Simulation summary

- hydroxylated monoclinic ($\bar{1}$11) HfO$_{2}$ with surface densities of 2.3 × 10¹⁴ cm⁻² terminal OH, 2.3 × 10¹⁴ cm⁻² bridging OH and 2.3 × 10¹⁴ cm⁻² H$_{2}$O, surface Hf atom (bonded to 6 O, and to O of the adsorbate; 1.9 Å below the adsorbate-free surface's top heavy atom) beside reacted HCOOH (split into CHO2 (on Hf) and H (on O)), adsorption density 0.76 nm⁻²: PBEsol ΔSCF on r2SCAN+rVV10 geometries (remark: its lab check passed, but had no case like this; other products may be lower; less sure for a transition metal in a compound) E$_{B}$(Hf 4f7/2) − E$_{B}$(substrate Hf 4f7/2) 0.23 eV